Simulation summary

Calculations on C5Ta6 in R-3m with r2SCAN+D4 yield an E_f of -0.72 eV/atom.
With r2SCAN+rVV10, we obtain for CaCuI2O in P-3m1 an E_f of -1.17 eV/atom.